Calculated properties

1. BaScAuS3 (P21/m), (010) surface, 9.8 Å film: r²SCAN+rVV10 (remark: doubtful: it includes the strain energy of another functional's geometry) surface energy σ 0.7 J/m²
2. CaZn2AlSi (I-4m2), (100) surface, 10.0 Å film: GGA-PBEsol electronic DOS in a window of about ±0.2 eV centered on the Fermi energy 0.402 states/eV per atom
3. Cu$_{2}$ZnGeTe$_{4}$ (I$\bar{4}$2m, No. 121), Cu-site Ga, 1 in every 8 substituted: r²SCAN+SOC (remark: doubtful: it includes the strain energy of another functional's geometry) ΔE$_{sub}$ 0.5 eV
4. BaHAt (P4/nmm, No. 129), neutral H vacancy, 24 atoms/cell: HSE calculated largest energy gap near the Fermi level 2.077 eV, calculated HOMO-LUMO energy gap ΔE$_{HL}$ 1.232 eV, total magnetic moment per cell 1 μB, largest on-site spin moment 0.027 μB
5. Au3Cu (Pm-3m), Lu substituting for Au, 1 in 24: GGA-PBEsol electronic DOS in a window of about ±0.4 eV centered on the Fermi energy 0.320 states/eV per atom
6. rock salt titanium(III) nitride: r²SCAN electronic DOS in a window of about ±0.4 eV centered on the Fermi energy 0.410 states/eV per atom
7. Mg$_{2}$Pd$_{2}$In$_{3}$ (C2/m, No. 12), (100) surface, t$_{film}$ = 4.6 Å: HSE calculated energy gap 0.0 eV
8. InAl2As2Sb (P3m1): HSE calculated HOMO-LUMO energy gap ΔE$_{HL}$ 0.095 eV
9. Cs2Li2SeS (P-1): r²SCAN volume per atom 37 Å³/atom
10. CaSb$_{2}$O$_{4}$ (C2/m, No. 12): r²SCAN+D3(BJ) volume per atom 16 Å³/atom
11. Sr2SnO4 (Cmce), W substituting for Sr, 1 in 8: HSE (remark: doubtful: it includes the strain energy of another functional's geometry) ΔE$_{sub}$ 6.4 eV
12. magnetite (triiron tetraoxide) (Fd$\bar{3}$m, No. 227), O-site Br, 1 in every 16 substituted: HSE electronic DOS in a window of about ±0.4 eV centered on the Fermi energy 0.107 states/eV per atom, spin polarization ratio near the Fermi energy -100 %, total magnetic moment per cell 55 μB, largest on-site spin moment 4.156 μB
13. IrCo$_{7}$Ni$_{2}$ (C2/m, No. 12), (110) surface, t$_{film}$ = 9.8 Å: HSE calculated energy gap 0.0 eV
14. SrNiGa$_{3}$ (I4mm, No. 107), (100) surface, t$_{film}$ = 8.5 Å: r²SCAN nearest-neighbor distance averaged over all atoms 2.559 Å, slab thickness between the outermost nuclei 6.587 Å, shortest interatomic distance 2.374 Å
15. SrCaCu$_{2}$As$_{2}$ (P$\bar{3}$m1, No. 164), As-site Si, 1 in every 8 substituted: GGA-PBEsol electronic DOS in a window of about ±0.4 eV centered on the Fermi energy 0.165 states/eV per atom
16. HfTa$_{2}$NbN$_{4}$ (P3m1, No. 156), (11$\bar{2}$0) surface, t$_{film}$ = 6.0 Å: mBEEF (remark: doubtful: it includes the strain energy of another functional's geometry) surface energy σ 2.3 J/m²
17. Sc3NbO (Pm-3m): r²SCAN length of lattice vector a 4.425 Å
18. BaNiGe$_{2}$ (R$\bar{3}$m, No. 166), (11$\bar{2}$0) surface, t$_{film}$ = 4.1 Å: GGA-PBEsol electronic DOS in a window of about ±0.2 eV centered on the Fermi energy 0.850 states/eV per atom
19. TaIr$_{2}$Ga (I4/mmm, No. 139): GGA-PBEsol (remark: without LO-TO splitting) top zone-centre optical mode 206 1/cm
20. Co2PdNi2 (R-3m), (10-11) surface, 4.4 Å film: TM calculated energy gap 0.0 eV
21. alpha-tellurium(IV) oxide (P4$_{1}$2$_{1}$2, No. 92): HSE calculated energy gap 4.0 eV [experimental value: optical gap = 3.75 eV (α)]
22. CsAsH (C2/m): HSE calculated largest energy gap near the Fermi level 1.226 eV, calculated HOMO-LUMO energy gap ΔE$_{HL}$ 1.226 eV
23. Y2SnC (P63/mmc), (11-20) surface, 7.2 Å film: r²SCAN nearest-neighbor distance averaged over all atoms 2.476 Å, slab thickness between the outermost nuclei 5.300 Å, shortest interatomic distance 2.297 Å
24. Ag$_{2}$SnAsSe$_{4}$ (P1, No. 1), neutral As vacancy, 32 atoms/cell: HSE (remark: doubtful: the cells may differ in a second way, such as a distortion that only some of them made, so their differences needn't come from the stated change) electronic DOS in a window of about ±0.4 eV centered on the Fermi energy 0.238 states/eV per atom
25. Mg3PtPd2 (P4/mmm), (101) surface, 11.5 Å film: MS-B86bl (remark: doubtful: it includes the strain energy of another functional's geometry) surface energy σ 1.6 J/m²
26. ScMo2Al4 (I4/mmm): rVV10 (remark: doubtful: it includes the strain energy of another functional's geometry) formation energy per atom -0.3 eV atom⁻¹
27. IrNiO$_{4}$ (P2/c, No. 13), (001) surface, t$_{film}$ = 10.0 Å: GGA-PBEsol electronic DOS in a window of about ±0.2 eV centered on the Fermi energy 0.682 states/eV per atom, spin polarization ratio near the Fermi energy -7.30 %, largest on-site spin moment 0.346 μB
28. GaAlSb$_{2}$ (C222, No. 21), neutral Ga self-interstitial, pure-element reservoirs, 24-atom supercell: r²SCAN+D4 (remark: doubtful: it includes the strain energy of another functional's geometry) ΔE$_{f}$ 2.0 eV
29. Mg$_{2}$Pd$_{6}$B (Fm$\bar{3}$m, No. 225): HSE electronic DOS in a window of about ±0.4 eV centered on the Fermi energy 0.186 states/eV per atom
30. SrOs$_{2}$O$_{6}$ (P$\bar{3}$1m, No. 162), (11$\bar{2}$0) surface, t$_{film}$ = 10.6 Å: HISS+SOC (remark: doubtful: the cells may differ in a second way, such as a distortion that only some of them made, so their differences needn't come from the stated change) calculated energy gap 0.9 eV
31. In$_{4}$S$_{2}$Se$_{3}$Te, neutral Se vacancy (site 2 of 3) in a sheet, 20 atoms/cell: PBEsol+D3(BJ) calculated largest energy gap near the Fermi level 0.577 eV, calculated HOMO-LUMO energy gap ΔE$_{HL}$ 0.577 eV
32. Ru$_{2}$CoNiAl$_{4}$ (P4/mmm, No. 123), Ru-site Mn (site 1 of 2), 1 in every 8 substituted: r²SCAN (remark: doubtful: it includes the strain energy of another functional's geometry) ΔE$_{sub}$ 1.5 eV